Simulation summary

AlH(CH3)2* → AlH(CH3)* + CH3* step on a mixed Al/Sc-terminated Al3Sc(111) slab carrying 8.6 co-adsorbed Cl per nm², lateral cell area: 1.16 nm²
functional: RPBE//rev-vdW-DF2
remark: this method puts whole depositions too far uphill; an adsorbed state may be short-lived
reaction energy E_rxn, non-interacting separate adsorbates: 0.09 eV

Ti3AlC(001)/monoclinic HfO2(001)/Ti3AlC(001), Ti atom (bonded to 3 O at 2.17 to 2.39 Å, 2 Al at 2.59 to 3.01 Å and 1 Ti at 3.33 Å; 3.2 Å from the defect's centre; 1.0 Å outside the electrode's outer plane) at F on C's site (2.1 Å into the electrode from the electrode's outer plane) in a stack
functional: r2SCAN ΔSCF
remark: atoms' shifts narrowly missed their lab check; one small model of the interface; includes a wider rearrangement of the stack; the stack's own moments are left out
Ti 2p BE shift vs. the same atom without the defect: 0.07 eV

Al2O3/4H-SiC(0001) interface, Al atom (bonded to 3 O at 1.83 to 1.84 Å and 1 Al at 2.74 Å; 1.6 Å from the defect's centre; 4.3 Å into the amorphous Al2O3 from the interface at the Si face (0001) of 4H-SiC) at an O vacancy (charge 0; 2.9 Å into the amorphous Al2O3 from the interface at the Si face (0001) of 4H-SiC) in a stack
functional: r2SCAN ΔSCF on HSE06 geometries
remark: atoms' shifts narrowly missed their lab check; one small model of the interface; the frozen core made Al's shifts 12% off in test molecules
EB − ⟨EB⟩ for Al 2p (average taken inside the amorphous Al2O3 without the defect): -1.15 eV

near-interface V_O at the 4H-SiC(1-100)/SiO2 interface, a-SiO2 side, 0.4 Å from interface 1, site with 2 Si nearest neighbors
functional: DFT-r2SCAN
remark: one site in one model; the same calculation in HSE06 missed its lab check
trap energy ET − EV for the +2/0 transition, with EV of 4H-SiC: 0.00 eV

cubic OsAl (No. 221), free-standing wire, 0.96 nm across and running along [100],, 16 atoms per unit cell, composition Al8Os8
functional: DFT-r2SCAN
remark: this method missed its lab check on elements' work functions; partly reconstructed from the ideal cut
work function Φ: 4.21 eV

amorphous In-Ga-Zn-O (In:Ga:Zn = 2:1:3), Zn atom (bonded to 4 O; 3.97 Å from the defect) at an O vacancy holding one H (charge -1; as H on metal; the missing O was bonded to 3 In and 1 Zn; nearest metals In at 2.0 Å, Zn at 2.4 Å, In at 2.4 Å, In at 2.5 Å and Zn at 2.9 Å)
functional: DFT-r2SCAN
remark: such values missed their lab check; a learned potential made the glass; metals trap two of the electrons, and in HSE06 such forms are almost never as stable as charge +1; includes a lasting rearrangement of the glass
C_Q(⁶⁷Zn): 30.2 MHz
asymmetry parameter of the nuclear quadrupole interaction: 0.69

rhombohedral BaTiO3 (No. 160), rhodium dopant on a barium site (Rh_Ba)
functional: r2SCAN with HSE06 band edges
remark: less sure for a partly filled d or f shell; a charge may not be stable; the host's gap is unsure
charge-state transition level (0/+) referenced to the VBM: 2.51 eV
charge-state transition level (0/+) under the CBM: 1.45 eV
charge-state transition level (−/0) referenced to the VBM: 2.71 eV
charge-state transition level (−/0) under the CBM: 1.25 eV

slab model of the monoclinic HfO2 (001) surface (P21/c, free-standing, 6 cation layers), 2×1 lateral cell (53 Å²), no adsorbates, 2 substitutional Gd at Hf sites and 1 V_O, dopants in the subsurface cation layer
functional: r2SCAN+rVV10
remark: not checked against measurements; includes a move of the O vacancy to the surface
average bond-vector distortion on doping, cation layer 1 counted from the dopant side: 0.71 Å
average bond-vector distortion on doping, cation layer 2 counted from the dopant side: 0.29 Å
average bond-vector distortion on doping, cation layer 3 counted from the dopant side: 0.13 Å
average bond-vector distortion on doping, cation layer 4 counted from the dopant side: 0.06 Å
average bond-vector distortion on doping, cation layer 5 counted from the dopant side: 0.03 Å
average bond-vector distortion on doping, cation layer 6 counted from the dopant side: 0.02 Å

surface reaction MoOCl4_ad → MoCl4_ad + O_ad on Si-terminated MoSi2(112) (tetragonal phase) in the presence of 19.4 coadsorbed Mo per nm², lateral cell area: 1.24 nm²
functional: rev-vdW-DF2
remark: the barrier may be far too high, as the path may not begin at the reactant's lowest pose
length of the breaking Mo-O bond in the transition state: 2.58 Å
transition-state imaginary-mode wavenumber with immobile slab atoms, sign dropped: 45 cm^-1
net Bader charge of the adsorbate at the transition state: -2.04 e
ZPVE correction to the forward barrier height: -0.02 eV

rhombohedral Bi2Te3 (No. 166), palladium dopant on a bismuth site (Pd_Bi)
functional: DFT-HSE06
minimum Pd–Te interatomic distance in charge state +1: 2.70 Å
off-centre displacement of the Pd atom at charge +1: 0.37 Å
minimum Pd–Te interatomic distance in charge state 0: 2.70 Å
off-centre displacement of the Pd atom at charge 0: 0.30 Å
minimum Pd–Te interatomic distance in charge state -1: 2.67 Å
off-centre displacement of the Pd atom at charge -1: 0.28 Å

metal-insulator-metal stack (monoclinic HfO2(010), Mo(110) electrodes, O excess of 5.6 atoms/nm²), Hf atom (bonded to 6 O at 2.03 to 2.29 Å; 2.2 Å from the defect's centre; 3.2 Å into the monoclinic HfO2(010) from the electrode's outer plane) at an O vacancy (4.3 Å into the monoclinic HfO2(010) from the electrode's outer plane) in a stack
functional: LAK ΔSCF on r2SCAN geometries
remark: atoms' shifts narrowly missed their lab check; one small model of the interface; a lower structure may be missing; without the defect, a final state screened by an electron from the metal, up to 1 eV under the poorly screened one; the frozen core made Hf's shifts 21% too large in test molecules
Hf 4f BE shift vs. the same atom without the defect: -0.51 eV

interstitial O in amorphous Ga-Zn oxide (Ga:Zn = 5:1), mean over sites
functional: DFT-r2SCAN
remark: a learned potential made the glass; not checked against measurements; it may sooner change its charge at most sites; a lower hop is often missed
lowest single-hop barrier (charge 0, the O-O bond passes to another pair of O): 1.03 eV